formula & symmetry & method & result \\
\hline
bismuth indium rhodium oxide Bi₂InRhO₆ & No. 14 & r²SCAN & cell volume per atom 13 Å3/atom \\
strontium phosphide SrP & No. 189 & r²SCAN+rVV10 & energy separation between the two highest valence bands 0.00 eV \\
lanthanum platinum silicide LaPtSi₃ & No. 107 & r²SCAN & 3p orbital population per Si atom (occupied states) 2.7; silicon 3p band centre (filled states only, Fermi level at zero) -4.16 eV \\
Sc₅Sb₂Te₂ & No. 64 & r²SCAN & average volume of scandium atoms by Bader partitioning 13.1 Å3; average volume of antimony atoms by Bader partitioning 35.1 Å3; average volume of tellurium atoms by Bader partitioning 39.1 Å3 \\
La₆P₃OS₂ & No. 12 & r²SCAN+rVV10 & cell volume per atom 25 Å3/atom \\
lithium strontium neptunium fluoride Li₂SrNpF₈ & No. 5 & r²SCAN+U & saturation magnetization 0.22 T \\
silver magnesium chloride AgMg₃Cl₈ & No. 12 & r²SCAN+rVV10 shifted to the HSE06 gap & long-wavelength refractive index 2.02; high-frequency dielectric constant ε∞ 4.07; real refractive index (589 nm) 1.42; long-wavelength refractive-index anisotropy 0.318; optical birefringence at 589 nm 0.299; energy at which direct absorption first reaches 1 per micrometre 1.44 eV \\
scandium platinum germanide Sc₂PtGe₂ & No. 127 & r²SCAN & plasma frequency ωp 2.14 eV; Fermi velocity vF (rms) 2.81 ×10⁵ m/s; ρ0 × λ 32.6 ×10⁻¹⁶ Ω m²; minimum plasma energy ħω_p 1.81 eV; largest principal plasma frequency 2.68 eV; resistivity–mean free path product along the best axis 21.2 ×10⁻¹⁶ Ω m² \\
sodium calcium fluoride NaCaF₃ & No. 62 & r²SCAN with spin–orbit coupling & spin splitting of the valence band 0.00 meV; spin-splitting parameter α of the valence band 0.00 eV Å; spin-splitting energy ΔE (CB) 0.00 meV; CB spin-splitting coefficient α 0.00 eV Å \\
1T-Ta2CS2 & P-3m1 & r²SCAN+rVV10 & ρλ along the worst axis 238 ×10⁻¹⁶ Ω m² \\
Li₂BeGeS₄ & No. 82 & r²SCAN & effective mass of electrons 0.95 mₑ \\
TiV₂Pt intermetallic & No. 40 & r²SCAN & 3d orbital population per Ti atom (occupied states) 3.0; titanium 3d band centre (filled states only, Fermi level at zero) -1.90 eV; 3d orbital population per V atom (occupied states) 3.9; vanadium 3d band centre (filled states only, Fermi level at zero) -1.68 eV; 5d orbital population per Pt atom (occupied states) 8.8; platinum 5d band centre (filled states only, Fermi level at zero) -4.68 eV \\
NiSnTe4 & P2/m & r²SCAN+rVV10 & ε2^inter(0.5 eV) 57; ε2^inter(0.75 eV) 44; ε2^inter(1 eV) 41; ε2^inter(1.25 eV) 40; ε2^inter(1.5 eV) 29; ε2^inter(2 eV) 20 \\
cesium lead chromium chloride CsPbCrCl₆ & No. 149 & HSE & calculated bandgap 3.5 eV \\
TiFeCoNi intermetallic & No. 47 & r²SCAN & net magnetization 0.7 μ_B/atom \\
lithium iron vanadium oxide Li₂Fe₃VO₈ & No. 166 & r²SCAN+U & NN V–O separation 1.89 Å; NN Li–O separation 1.93 Å; NN Fe–O separation 1.97 Å \\
Am(OH)2Cl & P21/m & r²SCAN shifted to the HSE06 gap & n (λ = 589 nm, E at 46° to a) 1.83; refractive index at 589 nm at 23° to the c axis 1.90; refractive index n along [010] at λ = 589 nm 1.94 \\
lanthanum scandium sulfide La₃Sc₂S₇ & No. 8 & r²SCAN & NN Sc–S separation 2.53 Å; NN La–S separation 2.82 Å \\
La₈PSe₄S₃ & No. 166 & r²SCAN+rVV10 & volume-normalised absorption cross-section of a small spherical particle in water over 400–700 nm 26 μm²/μm³; volume-normalised absorption cross-section of a small spherical particle in water over 700–1350 nm 21 μm²/μm³ \\
NbPd5As & P4/mmm & r²SCAN & bulk modulus K 172 GPa \\
niobium bismuth antimonide Nb₆BiSb & No. 200 & r²SCAN & 5s orbital population per Sb atom (occupied states) 1.3; antimony 5s band centre (filled states only, Fermi level at zero) -10.62 eV; 5p orbital population per Sb atom (occupied states) 3.3; antimony 5p band centre (filled states only, Fermi level at zero) -4.21 eV \\
calcium palladium phosphide Ca₃Pd₇P₂ & No. 65 & r²SCAN & rigidity modulus 33.5 GPa; elastic modulus 90.9 GPa; ν 0.36; calculated density 7.15 g cm⁻³; bulk modulus 105 GPa; universal anisotropy factor AU 0.30 \\
iron germanide FeGe₂ & No. 12 & r²SCAN & Fe 3d partial density of states at the Fermi level per eV per Fe atom 0.43; Ge 4s partial density of states at the Fermi level per eV per Ge atom 0.022; Ge 4p partial density of states at the Fermi level per eV per Ge atom 0.14 \\
lanthanum mercury technetium oxide LaHgTc₂O₈ & No. 164 & r²SCAN+rVV10 & average volume of lanthanum atoms by Bader partitioning 19.2 Å3; average volume of mercury atoms by Bader partitioning 36.7 Å3; average volume of technetium atoms by Bader partitioning 12.0 Å3; average volume of oxygen atoms by Bader partitioning 19.4 Å3 \\